Computed values

| crystal | symmetry | system | theory | result |
|---|---|---|---|---|
| SnTiSSe₃ | - | ultrathin sheet, +1% uniaxial strain along a shortest lattice vector | GGA-PBE | energy relative to the unstrained cell 0.735 meV/atom; uniaxial stress, positive in tension 0.594 N/m |
| ZnHgSe₂ | P3m1, #156 | +1% biaxial strain in the (0001) plane | PET-MAD-S 1.6 (machine-learned potential) | energy relative to the unstrained cell 1.465 meV/atom; mean in-plane stress, positive in tension 0.891 GPa |
| HgCdS₂ | R3m, #160 | +0.5% uniaxial strain along [11-20] | GGA-PBE | energy relative to the unstrained cell 0.097 meV/atom; uniaxial stress, positive in tension 0.235 GPa |
| Ga2AlP3 | P3m1 | +2% uniaxial strain along [0001], other dimensions held | GGA-PBEsol | energy relative to the unstrained cell 4.048 meV/atom; uniaxial stress, positive in tension 3.309 GPa |